First-principles data

the reaction Hf(NH2)Cl* → Hf(HCl)(NH)* on Hf/N-terminated HfN(100) by harmonic transition-state theory on RPBE//rev-vdW-DF2 -> log10 k_fwd (s⁻¹) at 200 °C -20.6, log10 k_fwd (s⁻¹) at 300 °C -14.4, log10 k_fwd (s⁻¹) at 400 °C -10.1, log10(k_rev/s⁻¹) at 300 °C 11.8
reaction Al(N(CH3)2)I* → AlI* + N(CH3)2* on Al/Cu-terminated θ-CuAl2(101) by harmonic transition-state theory on rev-vdW-DF2 (remark: this method missed its lab check on barriers) -> log10 k_fwd (s⁻¹) at 200 °C 6.4, log10 k_fwd (s⁻¹) at 300 °C 7.6, log10 k_fwd (s⁻¹) at 400 °C 8.5, log10 of the reverse rate constant in s⁻¹ at 300 °C, per site at unit coverages 8.8
the reaction SiF2N(CH3)2* → N(CH3)2* + SiF2* on Co/Si-terminated CoSi2(110) by harmonic transition-state theory on rev-vdW-DF2 (remark: this method missed its lab check on barriers; the saddle has no imaginary mode on a rigid slab) -> log10 k_fwd (s⁻¹) at 200 °C 6.2, log10 k_fwd (s⁻¹) at 300 °C 7.5, log10 k_fwd (s⁻¹) at 400 °C 8.3, log10 of the reverse rate constant in s⁻¹ at 300 °C, per site at unit coverages 7.9
SiH2Cl2* → SiH2Cl* + Cl* on NiSi2(111), Si-terminated, 7.8 CO nm⁻² precoverage, A = 1.15 nm² by harmonic transition-state theory on r²SCAN+rVV10//rev-vdW-DF2 (remark: the same calculation in rev-vdW-DF2 missed its lab check on clean surfaces' barriers; the surface itself rearranges; the layer rearranges into a lower form than its reference; an adsorbed state may be short-lived; the layer has a lower arrangement that the search missed; counts from the reactant's rearranged layer; the top may be too high, as its layer is in a higher form than the reactant's; the layer is metastable) -> log10 k_fwd (s⁻¹) at 200 °C 6.0, log10 k_fwd (s⁻¹) at 300 °C 7.0, log10 k_fwd (s⁻¹) at 400 °C 7.8
hfac (hexafluoroacetylacetonate) H-loss step Rh(hfac)(CO)2* → Rh(CF3C(O)CC(CF3)O)(CO)2* + H* on Rh(111) precovered with 11.4 Al per nm², 1.57 nm² cell, hfac: hexafluoroacetylacetonate by harmonic transition-state theory on r²SCAN+rVV10//rev-vdW-DF2 (remark: the same calculation in rev-vdW-DF2 missed its lab check on clean surfaces' barriers; the surface itself rearranges; it may split as it lands; the layer has a lower arrangement that the search missed; the layer rearranges into a higher form than its reference, and a lower one may exist; the search may have missed a lower arrangement of the layer; the slab's lower magnetic state isn't used; may be too fast, as any rise to the separated fragments isn't counted) -> log10 k_fwd (s⁻¹) at 200 °C -9.2, log10 k_fwd (s⁻¹) at 300 °C -5.3, log10 k_fwd (s⁻¹) at 400 °C -2.6
decomposition of surface-bound N2H4 to surface-bound NH2NH and H on Mo(321) with 6.3 coadsorbed Br atoms per nm², A = 1.11 nm² by harmonic transition-state theory on r²SCAN+rVV10//rev-vdW-DF2 (remark: the same calculation in rev-vdW-DF2 missed its lab check on clean surfaces' barriers; the barrier may be too high, as the path starts above the reactants' lowest state) -> log10 k_fwd (s⁻¹) at 200 °C 7.0, log10 k_fwd (s⁻¹) at 300 °C 8.1, log10 k_fwd (s⁻¹) at 400 °C 8.8, log10 of the reverse rate constant in s⁻¹ at 300 °C, per site at unit coverages -0.9
reaction Ir(MeCp)(chd)* → Ir(chd)* + (MeCp)* on Ir(211) precovered with 7.7 CO per nm², 1.82 nm² cell, chd: 1,3-cyclohexadiene by harmonic transition-state theory on RPBE//rev-vdW-DF2 (remark: an adsorbate's ring lies on the surface, and has nearly left its metal; may be too fast, as any rise to the separated fragments isn't counted; the reactant is unbound in this method, so this means little) -> log10 k_fwd (s⁻¹) at 200 °C 11.8, log10 k_fwd (s⁻¹) at 300 °C 12.0, log10 k_fwd (s⁻¹) at 400 °C 12.2
elementary step AlI3* → AlI2* + I* on Al3Sc(111) (Al/Sc termination, N(CH3)2 precoverage 4.3 nm⁻²), A = 1.16 nm² by harmonic transition-state theory on RPBE//rev-vdW-DF2 (remark: an adsorbed state may be short-lived; the layer rearranges into a higher form than its reference, and a lower one may exist; may be too fast, as any rise to the separated fragments isn't counted; the reactant is unbound in this method, so this means little) -> log10 k_fwd (s⁻¹) at 200 °C 3.1, log10 k_fwd (s⁻¹) at 300 °C 4.9, log10 k_fwd (s⁻¹) at 400 °C 6.1
reaction Ni(tmeda)* → Ni* + tmeda* on Al-terminated NiAl(100), tmeda: tetramethylethylenediamine by harmonic transition-state theory on rev-vdW-DF2 (remark: this method missed its lab check on barriers) -> log10 k_fwd (s⁻¹) at 200 °C 5.4, log10 k_fwd (s⁻¹) at 300 °C 6.8, log10 k_fwd (s⁻¹) at 400 °C 7.9, log10 of the reverse rate constant in s⁻¹ at 300 °C, per site at unit coverages 9.0
reaction Sc(MeCp)* → Sc* + (MeCp)* on Sc/Si-terminated ScSi(010) (axes c < a < b) by harmonic transition-state theory on rev-vdW-DF2 (remark: this method missed its lab check on barriers; the saddle has no imaginary mode on a rigid slab; DFT didn't follow the whole path) -> log10 k_fwd (s⁻¹) at 200 °C 0.5, log10 k_fwd (s⁻¹) at 300 °C 2.5, log10 k_fwd (s⁻¹) at 400 °C 3.9, log10 of the reverse rate constant in s⁻¹ at 300 °C, per site at unit coverages 8.9
reaction cyclo[C(CH)CCCHCH]* → CHCCHCHCC* on Al-terminated D023-ZrAl3(110) by harmonic transition-state theory on rev-vdW-DF2 (remark: this method missed its lab check on barriers) -> log10 k_fwd (s⁻¹) at 200 °C -3.3, log10 k_fwd (s⁻¹) at 300 °C -0.4, log10 k_fwd (s⁻¹) at 400 °C 1.6, log10(k_rev/s⁻¹) at 300 °C 4.7
reaction Ru(cymene)(chd)* → Ru(cymene)* + chd* on Ru(10-15) precovered with 0.6 cymene per nm², 1.69 nm² cell, chd: 1,3-cyclohexadiene, cymene: p-cymene by harmonic transition-state theory on optB88-vdW//rev-vdW-DF2 (remark: the same calculation in rev-vdW-DF2 missed its lab check on clean surfaces' barriers; an adsorbate's ring lies on the surface, and has nearly left its metal; it may split as it lands; the barrier may be far too high, as the path may not begin at the reactant's lowest pose; the layer rearranges into a higher form than its reference, and a lower one may exist; close to its periodic image, so may depend on the cell's size; the search may have missed a lower arrangement of the layer; may be too fast, as any rise to the separated fragments isn't counted) -> log10 k_fwd (s⁻¹) at 200 °C 2.4, log10 k_fwd (s⁻¹) at 300 °C 4.4, log10 k_fwd (s⁻¹) at 400 °C 5.7
SiH2I2* → SiHI2* + H* on Ru/Si-terminated CsCl-type RuSi(110) with 12.3 O/nm² preadsorbed, A = 0.97 nm² by harmonic transition-state theory on rev-vdW-DF2 (remark: this method missed its lab check on clean surfaces' barriers; the surface itself rearranges; the layer rearranges into a lower form than its reference; it may split as it lands; the layer has a lower arrangement that the search missed; counts from the reactant's rearranged layer; the search may have missed a lower arrangement of the layer; may include a further rebuilding of the surface) -> log10 k_fwd (s⁻¹) at 200 °C 2.8, log10 k_fwd (s⁻¹) at 300 °C 4.4, log10 k_fwd (s⁻¹) at 400 °C 5.6
H loss from adsorbed SiH2I2 to give SiHI2* and H* on the Ni/Si termination of NiSi(111) after preadsorption of 6.9 Cl atoms nm⁻², A = 1.16 nm² by harmonic transition-state theory on RPBE//rev-vdW-DF2 (remark: it may split as it lands; the reactant is unbound in this method, so this means little) -> log10 k_fwd (s⁻¹) at 200 °C -4.8, log10 k_fwd (s⁻¹) at 300 °C -1.8, log10 k_fwd (s⁻¹) at 400 °C 0.4
reaction TiCp2* → Ti(Cp)* + (Cp)* on Si/Ti-terminated C54-TiSi2(131) (axes a < b < c) by harmonic transition-state theory on rev-vdW-DF2 (remark: this method missed its lab check on barriers; an adsorbate's ring lies on the surface, and has nearly left its metal) -> log10 k_fwd (s⁻¹) at 200 °C 4.7, log10 k_fwd (s⁻¹) at 300 °C 6.1, log10 k_fwd (s⁻¹) at 400 °C 7.1
the reaction Ru(EtCp)2* → Ru(cyclo[C(CH2CH2)CHCHCHCH])(EtCp)* + H* on Al/Ru-terminated RuAl(110) by harmonic transition-state theory on rev-vdW-DF2 (remark: this method missed its lab check on barriers) -> log10 k_fwd (s⁻¹) at 200 °C 6.2, log10 k_fwd (s⁻¹) at 300 °C 7.2, log10 k_fwd (s⁻¹) at 400 °C 8.0, log10 of the reaction probability per incident gas molecule at 300 °C -0.1
CCNH(ads) → CCN(ads) + H(ads) on the Pt(111) surface by harmonic transition-state theory on r²SCAN+rVV10//rev-vdW-DF2 (remark: the same calculation in rev-vdW-DF2 missed its lab check on barriers) -> log10 k_fwd (s⁻¹) at 200 °C 2.7, log10 k_fwd (s⁻¹) at 300 °C 4.6, log10 k_fwd (s⁻¹) at 400 °C 5.8, log10 of the reverse rate constant in s⁻¹ at 300 °C, per site at unit coverages 2.6
the reaction CH2CHCHCH* → CHCHCHCH* + H* on Al-terminated Ni2Al3(10-11) by harmonic transition-state theory on optB88-vdW//rev-vdW-DF2 (remark: the same calculation in rev-vdW-DF2 missed its lab check on barriers) -> log10 k_fwd (s⁻¹) at 200 °C 0.7, log10 k_fwd (s⁻¹) at 300 °C 3.0, log10 k_fwd (s⁻¹) at 400 °C 4.6, log10 of the reverse rate constant in s⁻¹ at 300 °C, per site at unit coverages 3.8
Br transfer from adsorbed MoOBr to the Mo/Si-terminated tetragonal MoSi2(110) surface to give MoO* and Br* by harmonic transition-state theory on rev-vdW-DF2 (remark: this method missed its lab check on barriers) -> log10 k_fwd (s⁻¹) at 200 °C -6.0, log10 k_fwd (s⁻¹) at 300 °C -2.8, log10 k_fwd (s⁻¹) at 400 °C -0.5, log10 of the reverse rate constant in s⁻¹ at 300 °C, per site at unit coverages 7.6
reaction Ni(CH2CHCH2)(Cp)* → Ni(CH2CHCH)(Cp)* + H* on Ni-terminated δ-Ni2Si(100) (axes b < a < c) precovered with 1.9 CH2CHCH2 per nm², A = 1.05 nm² by harmonic transition-state theory on RPBE//rev-vdW-DF2 (remark: the layer rearranges into a higher form than its reference, and a lower one may exist; an adsorbate's ring lies on the surface, and has nearly left its metal; may be too fast, as any rise to the separated fragments isn't counted; the reactant is unbound in this method, so this means little) -> log10 k_fwd (s⁻¹) at 200 °C 7.6, log10 k_fwd (s⁻¹) at 300 °C 8.6, log10 k_fwd (s⁻¹) at 400 °C 9.3
SiH2Cl2* → SiHCl2* + H* on Co/Si-terminated CoSi(100) with 3.2 Me-amd per nm², 1.56 nm² cell, Me-amd: N,N'-dimethylacetamidinate by harmonic transition-state theory on optB88-vdW//rev-vdW-DF2 (remark: the same calculation in rev-vdW-DF2 missed its lab check on clean surfaces' barriers; it may split as it lands; the layer has a lower arrangement that the search missed; only an estimate, as no saddle converged) -> log10 k_fwd (s⁻¹) at 200 °C 10.1, log10 k_fwd (s⁻¹) at 300 °C 10.2, log10 k_fwd (s⁻¹) at 400 °C 10.2
WOCl4* → WCl4* + O* step on Si-terminated t-WSi2(112) at a CH3 precoverage of 4.8 nm⁻², A = 1.24 nm² by harmonic transition-state theory on RPBE//rev-vdW-DF2 (remark: includes a transfer of charge that depends on the cell, and is probably overstated; may be too fast, as any rise to the separated fragments isn't counted) -> log10 k_fwd (s⁻¹) at 200 °C -13.3, log10 k_fwd (s⁻¹) at 300 °C -8.9, log10 k_fwd (s⁻¹) at 400 °C -5.8
the reaction Si2H6* → SiH3SiH2* + H* on Si/Ti-terminated Ti5Si3(0001) by harmonic transition-state theory on rev-vdW-DF2 (remark: this method missed its lab check on barriers; the program warned about an electronic state; the barrier may be too low, as DFT didn't follow the whole path; it probably has a faster way to split) -> log10 k_fwd (s⁻¹) at 200 °C 10.4, log10 k_fwd (s⁻¹) at 300 °C 10.9, log10 k_fwd (s⁻¹) at 400 °C 11.2, log10 of the reverse rate constant in s⁻¹ at 300 °C, per site at unit coverages -0.6, log10 of the reaction probability per incident gas molecule at 300 °C 0.0
reaction cyclo[C(C)CHCHCHCH]* → CHCHC(C)CHCH* on Si-terminated HfSi(210) (axes b < c < a) by harmonic transition-state theory on r²SCAN+rVV10//rev-vdW-DF2 (remark: the same calculation in rev-vdW-DF2 missed its lab check on barriers) -> log10 k_fwd (s⁻¹) at 200 °C -0.3, log10 k_fwd (s⁻¹) at 300 °C 2.1, log10 k_fwd (s⁻¹) at 400 °C 3.8, log10(k_rev/s⁻¹) at 300 °C 4.8